DFT results

compound	case	functional	average bond distance of Se to its bonded neighbors [angstrom]
ZrO2 (monoclinic, P21/c) with an Se anion-site fraction of 1.56%	Zr32O63Se supercell, zero stress	r²SCAN+rVV10	2.586